Simulation summary

Calculations on the reaction CH3C(CH2)O* → CH3C(CH)O* + H* on Ru(0001) with rev-vdW-DF2 yield a r(C···H) of the scissile bond in the transition structure of 1.59 Å, a ν‡ (magnitude of the imaginary frequency, fixed slab) of 827 cm-1, a q_Bader(ads) at the TS of -0.60 e and a ΔZPE‡ (forward) of -0.13 eV. Calculations on the point defect N_i in platinum silicide (PtSi) [No. 62] with PBEsol (remark: the crystal distorts easily, so it may depend on the cell; a host atom left its site as it relaxed) yield a relaxation volume in a 192-site supercell of 9.6 Å^3, a d_min(defect–Si) of 1.74 Å and a Bader net charge of the nitrogen atom forming the defect of -2.16 e.